* amorphous Al2O3 with 7.2 OH per nm², reaction Mo(cht)(CO)3 → Mo(cht)(CO)2* + CO (Mo(cht)(CO)3 = tricarbonyl(cycloheptatriene)molybdenum) at a full inhibitor layer of ethanol (bound by EtOH + OH* → C2H5O* + H2O; 5.4 per nm²), 1.11 nm² cell, gas at 10 Pa: transition-state theory on r2SCAN+rVV10 (remark: not checked against measurements; from a constrained structure, not a true saddle; one patch of a glass that a learned potential made; the slab has a lower form; with estimated vibrations) log₁₀ of the Arrhenius prefactor for the surface reaction starting from the adsorbed state, in s⁻¹, at 250 °C 11.8, log10 of the rate constant from the adsorbed state in s⁻¹ at 250 °C -38.7
* clean (111) facet of Cu, reaction [C4H4N]* + Hf(NMe2)4 → NMe2* + [C4H4N]Hf(NMe2)3* (Hf(NMe2)4 = tetrakis(dimethylamido)hafnium) at a full inhibitor layer of pyrrole (bound by pyrrole → C4H4N* + ½ H2; 4.0 per nm²), 1.48 nm² surface unit cell, gas-phase pressure of 10 Pa: transition-state theory on r2SCAN+rVV10 (remark: not checked against measurements; with estimated vibrations) log₁₀ of the Arrhenius prefactor for the surface reaction starting from the adsorbed state, in s⁻¹, at 250 °C 9.9, log10 of the rate constant from the adsorbed state in s⁻¹ at 250 °C -7.7
* amorphous Si3N4 with 4.3 NH2 and 4.3 NH per nm², reaction [CH3O3S]* + HfCl4 → Cl* + [CH3O3S]HfCl3 at a full inhibitor layer of methanesulfonic acid (bound by MeSO3H + NH2* → CH3SO3* + NH3; 3.4 per nm²), less one molecule per cell,, 1.16 nm² cell, gas at 10 Pa: transition-state theory on r2SCAN+rVV10 (remark: not checked against measurements; its edge-sharing tetrahedra may be unusually reactive; one patch of a glass that a learned potential made; the slab has a lower form; with estimated vibrations) log₁₀ of the Arrhenius prefactor for the surface reaction starting from the adsorbed state, in s⁻¹, at 250 °C 13.1, log10 of the rate constant from the adsorbed state in s⁻¹ at 250 °C -6.7
* clean (0001) facet of Ru, reaction [S]* + Hf(NMe2)4 → NMe2* + [S]Hf(NMe2)3* (Hf(NMe2)4 = tetrakis(dimethylamido)hafnium) at a full inhibitor layer of benzenethiol (bound by PhSH → C6H5* + S* + ½ H2; 1.9 per nm²), 1.57 nm² surface unit cell, gas-phase pressure of 10 Pa: transition-state theory on r2SCAN+rVV10 (remark: not checked against measurements; from a constrained structure, not a true saddle; with estimated vibrations) log₁₀ of the Arrhenius prefactor for the surface reaction starting from the adsorbed state, in s⁻¹, at 250 °C 8.6, log10 of the rate constant from the adsorbed state in s⁻¹ at 250 °C -5.5